## α-quartz SiO2 [P3221], Zr on Si's site next to Zr on Si's site, net spin 0 μB at charge 0 and 1 μB at charge -1, in a metastable form at charge 0
r2SCAN results
remark: the same atoms are lower as another defect; the pair isn't bound at some charges; this method missed its lab check
transition level above valence band (0/-1): 5.94 eV
transition level below conduction band (0/-1): 0.67 eV

## B2H6 adsorbed on fluorinated rutile SnO2(110), with 4.7 terminal F and 4.7 bridging F per nm², coverage 0.78 per nm², intact
r²SCAN+rVV10 results
remark: at best metastable, as a reacted form is lower in r2SCAN+rVV10
shortest nonbonded distance from adsorbate H to surface F: 2.36 Å
largest change in B-H bond length on adsorption: 0.003 Å

## the reaction Ir(acac)(CO)2* → Ir(CH3C(O)CC(CH3)O)(CO)2* + H* on Ir(211) precovered with 7.7 NH per nm², 1.82 nm² cell, acac: acetylacetonate
harmonic transition-state theory on r²SCAN+rVV10//rev-vdW-DF2 results
remark: the same calculation in rev-vdW-DF2 missed its lab check on clean surfaces' barriers; the barrier may be far too high, as the path may not begin at the reactant's lowest pose; may be too fast, as any rise to the separated fragments isn't counted
log10 of the reaction probability per collision from the gas (300 °C, if the layer doesn't block it): 0.0

## cleavage of the W–O bond by aqueous HF2⁻ in the WO2(OH)-OWO2OH cluster model of WO3, 1 additional explicit water molecule(s), 1 M etchant, pathway starting with coordination of the new group to the metal
LC-ωPBE-D3(BJ)/SMD//B3LYP-D4 results
remark: this method missed its lab check; the vibrations don't confirm a saddle; includes the metal's uptake of water; the metal may hold too few waters; with so few waters the separated reactants lie too high, so the etchant seems too reactive; forms with a further bridge, which can be much lower, were left out
Gibbs energy of the first transition state relative to the separated reactants (W-F forms and H transfer, 25 °C): -0.7 kJ/mol

## melt-quenched amorphous InGaZnO4 (quench rate 270 K/ps), O vacancy holding one H (charge 0; as H on metal; the missing O was bonded to 1 In and 2 Ga; nearest metals Ga at 1.7 Å, Ga at 1.7 Å, Zn at 2.9 Å, In at 3.4 Å and Zn at 3.5 Å)
HSE06 results
remark: not checked against measurements; a learned potential made the glass
energy relative to the mean of the two neighbouring charge states (positive if this form is never stable): 0.60 eV

## 1L-Ga2Te3 (α-In2Se3 type), in a form with sixfold metals and the middle anion centred (AbCaB), on its own relaxed lattice
LDA results
remark: not checked against measurements; rough, as the gap is nearly or fully closed; the gap closes away from the polar form, so it's sensitive to the k-mesh; the polar form is unstable
energy relative to the polar form: 121.67 meV per 5-atom cell

## Zn monomer at an A step (square microfacet) on Ag(111)
PBEsol results
energy at the step's foot relative to the terrace: -0.518 eV

## bixbyite In2O3 [Ia-3, #206], N_{O}-Si_{In} associate, ground-state configuration in each charge state
DD-r²SCAN results
remark: not checked against measurements
transition level above valence band (+4/+3): 1.44 eV
pressure coefficient of the transition level's height above the valence band (+4/+3): -60 meV/GPa
pressure coefficient of the transition level's depth below the conduction band (+4/+3): 95 meV/GPa

## diamond cubic Si [Fd-3m, #227], Al_{Si}-Te_{Si} associate, 0 charge state, S = 1/2, near-C3v symmetry
DD-PBE0 on HSE06 geometries results
remark: the cell is far too small for this state
net spin on all the Al atoms: 0.02 electrons
net spin on all the Si atoms: 0.96 electrons
net spin on all the Te atoms: 0.03 electrons

## HfO4Zr [Pc, #7], La_{Hf}-Ti_{Hf} associate, polar orthorhombic phase, Hf and Zr in alternate (001) planes, charge -1, atom: O with 1 Ti at 1.81 Å, 1 Zr at 2.22 Å and 1 La at 2.44 Å, 1.8 Å from the defect
PBEsol ΔSCF on r²SCAN geometries results
remark: such values missed their lab check
core-level O 1s binding-energy shift (relative to the same site in the perfect crystal): -0.18 eV
core-level O 1s binding-energy shift (relative to the mean over O's sites in the perfect crystal): -0.41 eV

## O vacancy with added F near the interface of SiO2 on Si0.5Ge0.5(001) strained to Si, 0.3 Å deep in Si0.5Ge0.5, measured from interface 1
HSE06 results
remark: one site in one model; not checked against measurements
binding energy (positive if bound) relative to interstitial F 8.4 Å into the Si0.5Ge0.5 (Fermi level at the VBM of Si0.5Ge0.5): 1.82 eV
binding energy (positive if bound) relative to interstitial F 8.4 Å into the Si0.5Ge0.5 (Fermi level at mid-gap of Si0.5Ge0.5): 1.80 eV
binding energy (positive if bound) relative to interstitial F 8.4 Å into the Si0.5Ge0.5 (Fermi level at the CBM of Si0.5Ge0.5): 1.67 eV

## reaction Rh(C2H4)2(acac)* → Rh(C2H4)2* + acac* on Rh(211) precovered with 11.2 B per nm², 1.78 nm² cell, acac: acetylacetonate
rev-vdW-DF2 results
Rh-O distance in the transition state (breaking bond): 2.52 Å
magnitude of the transition state's imaginary frequency (rigid slab): 36 cm-1
net Bader charge on the adsorbate in the transition state: -0.84 e

## HfO2(-111) (monoclinic, clean surface), C atom (in CF; bonded to F, and to O and Hf of the surface) of reacted CF2 (split into CF (on Hf and O) and F (on Hf)), areal coverage of 0.76 per square nanometer
r²SCAN+rVV10 results
remark: other products may be lower
bond length C-F: 1.33 Å
bond length C-O (to the surface): 1.23 Å
bond length C-Hf (to the surface): 2.30 Å
height above the adsorbate-free surface's top heavy atom: 0.8 Å

## clean Cu(110), Si atom (in SiH3; bonded to 3 H, and to 5 Cu of the surface) of the adsorbed product of the step SiH4 → SiH3* + H*, areal coverage of 0.93 per square nanometer
r²SCAN ΔSCF on r²SCAN+rVV10 geometries results
remark: not checked against measurements; the product may have lower forms
core-level Si 2p3/2 binding-energy shift (relative to Si bonded to 4 H in gaseous SiH4, after adding the adsorbate-free surface's work function): -2.59 eV
initial-state part of the Si 2p3/2 shift (relative to Si bonded to 4 H in gaseous SiH4, after adding the adsorbate-free surface's work function): 1.12 eV
final-state (screening) part of the Si 2p3/2 shift (relative to Si bonded to 4 H in gaseous SiH4, after adding the adsorbate-free surface's work function): -3.71 eV

## clean Co(0001), reaction H2O → OH* + H* (dissociative adsorption), in-plane supercell area 0.84 nm²
r²SCAN+rVV10 results
Bader charge of the reacting O atom at the transition state: -1.18 e
Bader charge of the reacting H atom at the transition state: 0.22 e

## vacant As site close to the coherent, pseudomorphic In0.5Al0.5As/In0.5Ga0.5As(001) interface, In0.5Al0.5As side of interface 2, d = 8.1 Å, NN = 2 Al + 2 In
HSE06 results
remark: one site in one model; this method missed its lab check
isotropic Al-27 hyperfine coupling of the atom with the most spin (charge state -2): 276.7 MHz

## Mg/Ge co-doped rocksalt AlN with 4.17% Mg and 4.17% Ge on the cation sites, fully relaxed, single Al44Mg2Ge2N48 SQS
HSE06 on r²SCAN+rVV10 geometries results
remark: this method missed its lab check
theoretical band gap (counting any defect levels): 4.5 eV

## clean NiSi(010) (Pnma setting, b the shortest axis), surface Si atom (bonded to 4 Ni and Si, and to N of the adsorbate; 0.1 Å above the adsorbate-free surface's top heavy atom; one of 2 alike) beside reacted Ta(NMe2)5 (split into C8H24N4Ta (on Ni and Si) and C2H6N (on Ni and Si)), areal coverage of 0.44 per square nanometer
r²SCAN+rVV10 results
remark: the thin slab distorts; the surface is metastable, as it has a lower form; other products may be lower
shortest bond length Si-Ni: 2.25 Å
longest bond length Si-Ni: 2.46 Å
bond length Si-Si: 2.58 Å
bond length Si-N (to the adsorbate): 1.83 Å

## clean GaAs(001)-c(4×4)β, strained by +3.0% in its plane, neutral In atom on Ga's site, in-plane supercell area 1.35 nm²
r²SCAN+rVV10 results
remark: this method missed its lab check
segregation energy from the ninth atomic layer to the third atomic layer (negative if favourable): -0.26 eV
segregation energy from the ninth atomic layer to the fifth atomic layer (negative if favourable): -0.06 eV
segregation energy from the ninth atomic layer to the seventh atomic layer (negative if favourable): -0.06 eV

## clean (-111) surface of ZrO2 in the monoclinic phase, band of the umbrella of CH3 bonded to Si (3 modes per cell) at the reacting site after the step SiMe3(NMe2) → SiMe3* + NMe2*, 1.3 nm² per periodic cell
PBEsol results
remark: not checked against measurements; the product may have lower forms; rough, from few k-points
infrared intensity (per cell, summed over both in-plane directions): 100 km/mol

## freestanding graphene, recoil ejection of C from the surface, 22.07 eV recoil of the topmost C atom (3 C-C bonds to the surface) at 25° to the outward normal, random open azimuth, 3.91 nm² supercell, 0 K, one trajectory
r²SCAN molecular dynamics results
greatest force pulling the C back: 8.37 eV/Å
rise of the C at the greatest force: 1.08 Å
angle of its flight from the normal (as the C comes clear): 22 degrees
kinetic energy of its lateral motion (as the C comes clear): 0.31 eV
kinetic energy of the slab (as the C comes clear): 2.51 eV
largest displacement in the slab (as the C comes clear): 0.85 Å

## O interstitial near the amorphous Al2O3/amorphous SiO2 interface, interface 2, depth 0.1 Å into a-SiO2, CN(Al) = 1 and CN(O) = 1 for charge +1, CN(Al) = 3 for charge -2
r2SCAN results
remark: one site in one model; shallow levels aren't counted
stable charge with the Fermi level at the VBM of amorphous Al2O3: 0.00 e
stable charge with the Fermi level at the CBM of amorphous Al2O3: -2 e

## Si3H8 adsorbed on the Si-terminated (111) face of CoSi2 after preadsorption of 1.8 PF3 species per nm², slab cell with a surface area of 1.12 nm²
rev-vdW-DF2 results
net Bader charge on the adsorbate: -0.03 e
work function change on adsorption: -0.07 eV
highest harmonic wavenumber of the adsorbate: 2162 cm-1

## gas-phase protolysis Rh(EtCp)(cod) + CH3OH → Rh(CH3O)(cod) + EtCpH, EtCpH: 1-ethylcyclopentadiene, cod: 1,5-cyclooctadiene
transition-state theory with Eckart tunneling on ωB97M-V//ωB97X-D3(BJ) results
remark: this method missed its lab check on rates
log10 of the reaction probability per collision (100 °C, high-pressure limit): -22.1
log10 of the reaction probability per collision (200 °C, high-pressure limit): -18.1
log10 of the reaction probability per collision (300 °C, high-pressure limit): -15.9
log10 of the reaction probability per collision (400 °C, high-pressure limit): -14.4

## N-terminated (10-11) surface of epsilon-phase TaN containing one In-on-Ta point defect at a depth of 0.6 Å, off-site relaxation of In
rev-vdW-DF2 results
height of In above the clean surface's top atoms: 0.49 Å
displacement of In from the lattice site: 1.11 Å
distance from In to the nearest N: 2.30 Å
Bader charge of In: 0.59 e
largest displacement of a host atom: 0.17 Å

## amorphous Ga2O3, O atom (neighbours Ga at 1.85 Å (which has 4 O), Ga at 1.87 Å (4 O), Ga at 1.95 Å (5 O); 3.12 Å from the defect) at an O vacancy (charge 0; the missing O was bonded to 3 Ga; nearest metals Ga at 1.6 Å, Ga at 1.7 Å, Ga at 1.8 Å, Ga at 3.2 Å and Ga at 3.4 Å), 1 eV smearing, energy calibration from the experimental ZnO peak position
r²SCAN with half a core hole results
remark: such values missed their lab check; a learned potential made the glass
onset of the O K-edge absorption (where the cross-section reaches 0.25 Mb): 532.77 eV
centroid of the O K-edge absorption (over 528 to 548 eV): 539.59 eV
peak energy of the O K-edge absorption (1st of 3 peaks): 534.8 eV
peak energy of the O K-edge absorption (2nd of 3 peaks): 540.2 eV
peak energy of the O K-edge absorption (3rd of 3 peaks): 546.1 eV

## one F atom replacing one O atom in amorphous In-Ga-Zn oxide (In:Ga:Zn atomic ratio 2:2:1), at an O site with original Zn–O bonds of 1.98 and 1.99 Å and In–O bonds of 2.13 and 2.33 Å
HISS results
remark: a learned potential made the glass; not checked against measurements; one site in one model; includes a lasting rearrangement of the glass
transition level below conduction band (+1/-1): 0.12 eV

## BeCu [Pm-3m, #221], [110] tensile deformation with full transverse and shear relaxation
r2SCAN results
remark: past the first instability in r2SCAN
strain energy (at 7.5% tensile strain): 35.0 meV/atom
strain energy (at 10% tensile strain): 60.7 meV/atom
strain energy (at 12.5% tensile strain): 92.2 meV/atom
strain energy (at 15% tensile strain): 128.4 meV/atom
strain energy (at 17.5% tensile strain): 168.5 meV/atom
strain energy (at 20% tensile strain): 211.3 meV/atom

## 4H-CSi [P63mc, #186], Ga at the Si position complexed with vanadium at the Si position, at the h site of Si and the k site of Si, spin moment 0 μB in charge state 0 and 1 μB in charge state -1
r²SCAN + one-dimensional multiphonon theory with HSE06 coupling results
remark: other routes probably dominate; such values missed their lab check badly, and real capture can be far faster
direct multiphonon capture cross-section at 300 K (electron capture at charge 0): 1.7e-19 cm²
direct multiphonon capture cross-section at 300 K (hole capture at charge -1): 1e-19 cm²

## tetragonal O3SrTi, v_{O}-H_{i} associate, charge +1, Cs but nearly C2v symmetry, local vibrational mode: the 2nd highest of 3, a bend or wag of H across its bonds to Ti and Ti
PBEsol at r²SCAN's lattice results
remark: the perfect host has unstable modes in r2SCAN; the H fills the vacancy; may lie within the host's longitudinal optical band
harmonic wavenumber (70-site cell, one k-point): 810 cm-1

## reaction 2 Ni(iPr-dad)2(g) + 3 Al(CH3)3(g) → Ni2Al3(s) + 11 CH3CCH(g) + 8 HCN(g) + 39/2 H2(g), iPr-dad: 1,4-diisopropyl-1,4-diazabutadiene
optB88-vdW//rev-vdW-DF2 results
remark: this method missed its lab check, putting depositions too far uphill
electronic reaction energy: 37.72 eV
reaction free energy with each gas at 1 bar (200 °C): 9.54 eV
reaction free energy with each gas at 1 bar (300 °C): 4.76 eV
reaction free energy with each gas at 1 bar (400 °C): -0.05 eV

## amorphous In-Ga-Zn oxide (In:Ga:Zn = 3:2:1), O atom (bonded to 2 In and 2 Ga at 1.94 to 2.46 Å), defect-free, quenched sample 3
HSE06 on r²SCAN geometries results
remark: such values missed their lab check; a learned potential made the glass
quadrupole coupling C_Q of ¹⁷O: 5.00 MHz